K2MgSnTe4 (I-42m) by GGA-PBEsol -> heat of formation -0.73 eV per atom
MgHgSeTe (No. 8) by GGA-PBEsol -> heat of formation -0.57 eV per atom
TiSnPtSe6 (No. 156) by r²SCAN (remark: doubtful: it includes the strain energy of another functional's geometry) -> heat of formation -0.70 eV per atom
Mg2Cd4TeSSe4 (No. 12) by PET-MAD-S 1.6 (machine-learned potential) -> heat of formation -0.87 eV per atom
MgYZn2Hg (No. 119) by r²SCAN-L -> heat of formation -0.26 eV per atom
WPtRu (No. 129) by SCAN+rVV10 (remark: doubtful: it includes the strain energy of another functional's geometry) -> heat of formation -0.12 eV per atom
LiMgSeCl (No. 160) by GGA-PBEsol -> heat of formation -1.49 eV per atom
Sc4C2SbAs (P-6m2) by PET-OMat-S (machine-learned potential) -> heat of formation -0.82 eV per atom
SrAu4P2 (No. 166) by PET-OMat-S (machine-learned potential) -> heat of formation -0.28 eV per atom
Rb2CaMgF6 (No. 225) by PET-MAD-S 1.6 (machine-learned potential) -> heat of formation -3.67 eV per atom
SnSi6C (P-42m) by HSE -> heat of formation 0.33 eV per atom
CaLa2TiO6 (No. 12) by vdW-DF2 (remark: doubtful: it includes the strain energy of another functional's geometry) -> heat of formation -3.65 eV per atom